DFT results

crystal	symmetry	method	structural energy difference relative to the P31c form [meV atom⁻¹]
willemite-II silicon nitride	I-43d, cubic	DFT-PBEsol	83.41